Compound & Symmetry & Theory & Polarization contrast ratio of the wire grid at a wavelength of 365 nm [dB] & Optical transmittance of the wire grid at a wavelength of 365 nm [%] \\
\hline
cubic LiInSi & F$\bar{4}$3m & Meep, on r²SCAN with the gap of HSE06 & 51.3 & 55 \\